DFT results

Sb₂AsS₂ (C2/m) / r2SCAN+rVV10 / energy of formation -0.22 eV/atom